First-principles data

[GAM] monoclinic AgNCO (P21/m, no. 11), nanosheet, thickness of 3 layers: electron affinity = 4.5 eV
[PET-MAD-S 1.6 (machine-learned potential)] orthorhombic Ga2Os (Fddd, no. 70): formation energy = -0.2 eV per atom
[r2SCAN meta-GGA] orthorhombic copper germanium sulfide (Imm2, no. 44), antimony at the sulfur position (next to 3 Cu and 1 Ge), 1 out of 15: density of states within about 0.4 eV of the Fermi level = 0.204 states/eV per atom
[HSE06 hybrid DFT] rhombohedral Bi2Ag3Rb2Cs (R-3m, no. 166), zinc at the silver position, 1 out of 12 (remark: doubtful): substitution energy = 0.9 eV
[DFT (PBEsol)] tetragonal Co2IrTi3 (P4/mmm, no. 123), manganese at the cobalt position, 1 out of 8: substitution energy = -0.2 eV
[DFT (PBEsol)] orthorhombic Si2CN4 (Aea2, no. 41), iridium at the silicon position, with 12.5% iridium: net spin moment of the cell = 1 μB, largest spin moment on one atom = 0.352 μB
[DFT (PBEsol)] tetragonal Ti2LaBaN5 (P4/mmm, no. 123): computed band gap = 0.0 eV
[SevenNet-l3i5 (machine-learned potential)] hexagonal La5Si3O (P63/mcm, no. 193), sulfur at the oxygen position, 1 out of 4: substitution energy = 1.8 eV
[DFT (PBEsol)] hexagonal Al5NiSc3 (P-62m, no. 189): volume = 17 Å³ per atom
[HSE06 hybrid DFT] trigonal Ni2CoTi2Si4 (P-3m1, no. 164), neutral nickel vacancy, supercell size: 36 atoms, reference: pure elements (remark: doubtful: it includes the strain energy of another functional's geometry): formation energy = 2.1 eV
[r2SCAN meta-GGA] PdAu2Cu2Zn2 (C2/m), (001) surface, 6.3 Å film: mean distance to the nearest neighbour = 2.625 Å, distance between the film's outermost nuclei = 5.194 Å, shortest distance between two atoms = 2.621 Å
[SOGGA] Bi2O2BrI, neutral bismuth vacancy (site 1 of 2) in a sheet, 24 atoms/cell (remark: doubtful): net spin moment of the cell = 0.106 μB, largest spin moment on one atom = 0.021 μB
[HSE06 hybrid DFT] RaCrS2 (P4/nmm) (remark: doubtful): computed band gap = 1.0 eV
[r2SCAN meta-GGA] tetragonal Zn4MgO5 (I4/mmm, no. 139): volume = 10 Å³ per atom
[vdW-DF3-opt2] Rb2NaHgF6 (I4/m), (100) surface, 9.2 Å film (remark: doubtful: it includes the strain energy of another functional's geometry): surface energy = 0.4 J/m²
[r2SCAN meta-GGA] (10-10)-oriented rhombohedral Au2NiMg4 surface (R-3m, no. 166), film thickness 6.4 Å: work function = 3.6 eV
[DFT-LDA] NbAu4 (R-3m), (0001) surface, 11.9 Å film: work function = 5.2 eV
[r2SCAN+D3(BJ)] orthorhombic In8P7As (Pmmm, no. 47), neutral arsenic-on-indium antisite defect (site 3 of 4), 32 atoms/cell: density of states within about 0.4 eV of the Fermi level = 0.402 states/eV per atom
[PBEsol+DMFT] orthorhombic WMnAl2O8 (Cmmm, no. 65): largest lasting moment of a d shell in the paramagnet = 2.952 μB, largest instantaneous moment of a d shell = 3.153 μB
[BEEF-vdW] YbNi2Si2 (I4/mmm), Ag substituting for Ni, 1 in 10: density of states within about 0.4 eV of the Fermi level = 0.595 states/eV per atom
[DFT (PBEsol)] rhombohedral Au4LiNa3Br8 (R-3m, no. 166): volume = 31 Å³ per atom
[r2SCAN meta-GGA] (110)-oriented tetragonal AuNi2Pt3 surface (P4/mmm, no. 123), film thickness 3.9 Å: magnetic moment = 0.5 μB per atom
[DFT (PBEsol)] LiFePb2O6 (C2/c) (remark: not the ground state): magnetic moment = 0.5 μB per atom
[PBE0] rhombohedral NiMnF6 (R-3, no. 148), titanium at the manganese position, 1 out of 4: computed widest gap near the Fermi level = 4.249 eV, computed gap between filled and empty levels = 4.249 eV, net spin moment of the cell = 17 μB, largest spin moment on one atom = 2.945 μB